Task: estimate the vdW-DF2 result for trimethylindium adsorbed on clean NiAl(110) (coverage 1.08 per nm², reacted: split into InC2H6 (on Al and Ni) and CH3 (on Al and Ni), 1 In-C bond opened) (remark: the same calculation in r2SCAN+rVV10 missed its lab check).
Answer: reactive adsorption energy from the gas (negative if exothermic) -1.05 eV

Task: estimate the r2SCAN+rVV10 result for the reaction La-O + HF → La-F + H-O of one molecule with one La-O bond in La$_{2}$O$_{3}$ in the amorphous state (at one 2.39 Å bond picked as typical, with the attacked La bonded to 6 O, and the leaving O to 4 La at angles of 91°, 99° and 159° to the bond, before the molecule comes) (remark: a learned potential made the glass).
Answer: Bader effective charge of the La being attacked 2.07 e and Bader charge on the leaving O atom -1.39 e

Task: estimate the B3LYP-D4/C-PCM with no outer waters result for aqueous [Ge(C3H2O4)(OH)4]²⁻ (trigonal bipyramidal, singlet, ligand bound by 1 carboxyl O; ligand, in any protonation state: malonate).
Answer: highest ν$_{harm}$ 3811 cm⁻¹

Task: estimate the ωB97M-V/SMD//B3LYP-D4 result for the fourth intermediate in the aqueous cleavage of the Si-N bond of Si(NH2)2(OH)-NHSiH3 (a cluster model of silicon nitride) by water (helped by H3PO4) (3 further explicit waters, etchant at 1 mol/L, associative path; at this point: adduct).
Answer: Wiberg index of the scissile Si–N bond to the leaving group 0.59, IAO partial charge of the central Si 1.74 e and IAO partial charge of the leaving nitrogen atom -1.12 e